| compound | symmetry | case | theory | remark | binding energy of the complex (positive if association is favoured) [eV] |
|---|---|---|---|---|---|
| Cu | Fm-3m | Zn-C pair (Zn on Cu's site and interstitial C), 108-site supercell, 3.14 Å apart, sharing 3 host neighbours, C beside 6 Cu | PBEsol on rescaled r2SCAN geometries | not checked against measurements | 0.009 |